Computed values

We ran r2SCAN on Sc2HfPd3 (space group Cmmm) and found that its ρλ figure of merit along the worst transport axis is 11.8 ×10⁻¹⁶ Ω m².
When TaCuGe (space group Pnma) is calculated with r2SCAN, the spectral reflectance R(λ) at 450 nm is 47 %, the spectral reflectance R(λ) at 550 nm is 50 %, the spectral reflectance R(λ) at 633 nm is 49 % and the spectral reflectance R(λ) at 650 nm is 49 %.
We ran r2SCAN on Mg6RhAg5 (space group Immm) and found that its imaginary part of the interband dielectric function at 0.5 eV is 124, its imaginary part of the interband dielectric function at 0.75 eV is 47, its imaginary part of the interband dielectric function at 1 eV is 23, its imaginary part of the interband dielectric function at 1.25 eV is 13, its imaginary part of the interband dielectric function at 1.5 eV is 8.9 and its imaginary part of the interband dielectric function at 2 eV is 10.
When Ca2Pt2InGe3 (space group Cm) is calculated with r2SCAN, the bulk modulus K is 68 GPa.